Computed values

With a search for surface states (r2SCAN+rVV10), we obtain for Ag3BiTe3 (space group R-3) (remark: may differ on a face or cut of like energy; a narrow gap among heavy atoms, without spin-orbit coupling) a computed semilocal surface band gap of 0.94 eV.
Calculations on AlN (space group F-43m) with a search for surface states (r2SCAN) yield a computed semilocal surface band gap of 3.33 eV.
Calculations on γ-Si3N4 with a search for surface states (r2SCAN) (remark: may differ on a face or cut of like energy) yield a computed semilocal surface band gap of 0.35 eV.
With a search for surface states (r2SCAN), we obtain for stannite SnBeCu2S4 a computed semilocal surface band gap of 0.34 eV.
With a search for surface states (r2SCAN+rVV10), we obtain for alpha-Cu2BaS2 (remark: may differ on a face or cut of like energy) a computed semilocal surface band gap of 1.28 eV.
Calculations on wurtzite-stannite CdCu2SiSe4 with a search for surface states (r2SCAN) yield a computed semilocal surface band gap of 0.78 eV.
With a search for surface states (r2SCAN), we obtain for BeZnTe2 (space group P-4m2, No. 115) (remark: may differ on a face or cut of like energy) a computed semilocal surface band gap of 1.96 eV.
With a search for surface states (r2SCAN), we obtain for chalcopyrite BeGeP2 (remark: may differ on a face or cut of like energy) a computed semilocal surface band gap of 0.70 eV.
Calculations on BeP2 (space group C2/c) with a search for surface states (r2SCAN) (remark: may differ on a face or cut of like energy) yield a computed semilocal surface band gap of 1.04 eV.
Calculations on HgAg2GeTe2Se2 (space group C2, No. 5) with a search for surface states (r2SCAN+rVV10) (remark: may differ on a face or cut of like energy; a narrow gap among heavy atoms, without spin-orbit coupling) yield a computed semilocal surface band gap of 0.22 eV.
With a search for surface states (r2SCAN), we obtain for InScO3 (space group R3c, No. 161) a computed semilocal surface band gap of 2.63 eV.
With a search for surface states (r2SCAN+rVV10, from the crystal's gap and with no slab), we obtain for HgCu2GeTe3Se (space group Cm, No. 8) (remark: with no slab calculated) a computed semilocal surface band gap of 0.00 eV.
Calculations on Mg2ZnO3 (space group P-3m1) with a search for surface states (r2SCAN) yield a computed semilocal surface band gap of 3.35 eV.
Calculations on antifluorite Mg2Ge (space group Fm-3m, No. 225) with a search for surface states (r2SCAN) yield a computed semilocal surface band gap of 0.44 eV.
Calculations on NaCl-type CaTe with a search for surface states (r2SCAN+rVV10) yield a computed semilocal surface band gap of 1.88 eV.